First-principles data

[PBEsol+DMFT] trigonal MnScCsBr₆ (P312), (11-20) face, 3.4 Å thick film: max. long-lived d moment (PM state) = 4.857 μB, largest instantaneous d-electron local moment = 4.871 μB
[PBEsol+DMFT] cubic RhFe₄Ta (F-43m): max. long-lived d moment (PM state) = 1.120 μB, largest instantaneous d-electron local moment = 2.049 μB
[PBEsol+DMFT] rhombohedral Mn₂InBiO₆ (R3), Sb at the Bi position, on 1 of 4 sublattice sites: max. long-lived d moment (PM state) = 4.806 μB, largest instantaneous d-electron local moment = 4.825 μB
[PBEsol+DMFT] orthorhombic Ga₄CoCa (Pmma), neutral vacancy on the Ca sublattice, calculated in a cell of 24 atoms: max. long-lived d moment (PM state) = 0.166 μB, largest instantaneous d-electron local moment = 1.373 μB
[PBEsol+DMFT] V4Au2CN (P-3m1), B substituting for C, 1 in 4: max. long-lived d moment (PM state) = 0.214 μB, largest instantaneous d-electron local moment = 1.858 μB
[PBEsol+DMFT] monoclinic BiRhSr (P2₁/m): max. long-lived d moment (PM state) = 0.059 μB, largest instantaneous d-electron local moment = 1.080 μB, effective mass enhancement = 1.087
[PBEsol+DMFT] YZrCu4Si4 (P4/mmm), Fe substituting for Cu, 12.5% Fe: max. long-lived d moment (PM state) = 1.085 μB, largest instantaneous d-electron local moment = 1.843 μB
[PBEsol+DMFT] cubic RuWGe₂ (Fm-3m): max. long-lived d moment (PM state) = 0.206 μB, largest instantaneous d-electron local moment = 1.495 μB, effective mass enhancement = 1.101
[PBEsol+DMFT] rhombohedral CoIr₄ (R-3m): max. long-lived d moment (PM state) = 0.763 μB, largest instantaneous d-electron local moment = 1.651 μB, effective mass enhancement = 1.491
[PBEsol+DMFT] monoclinic Cu₃AgNi (Cm): max. long-lived d moment (PM state) = 0.318 μB, largest instantaneous d-electron local moment = 1.008 μB, effective mass enhancement = 1.768
[PBEsol+DMFT] Li2Cu2TiS4 (I-42m): max. long-lived d moment (PM state) = 0.000 μB, largest instantaneous d-electron local moment = 1.516 μB
[PBEsol+DMFT] rhombohedral GaMn (R-3m), Re at the Mn position (site 1 of 3), on 1 of 13 sublattice sites: max. long-lived d moment (PM state) = 3.004 μB, largest instantaneous d-electron local moment = 3.299 μB
[PBEsol+DMFT] cubic ZnCuNiZr (F-43m), Mn at the Ni position, on 1 of 8 sublattice sites: max. long-lived d moment (PM state) = 3.151 μB, largest instantaneous d-electron local moment = 3.365 μB
[PBEsol+DMFT] orthorhombic GaNb₃N (Cmcm): max. long-lived d moment (PM state) = 0.090 μB, largest instantaneous d-electron local moment = 1.703 μB, effective mass enhancement = 1.100
[PBEsol+DMFT] orthorhombic dichromium carbide (Fddd): max. long-lived d moment (PM state) = 0.197 μB, largest instantaneous d-electron local moment = 1.893 μB, effective mass enhancement = 1.248
[PBEsol+DMFT] FeMnBaP₂, (100)-oriented film, thickness ~8 Å, V replacing the outermost Mn atoms: max. long-lived d moment (PM state) = 1.789 μB, largest instantaneous d-electron local moment = 2.477 μB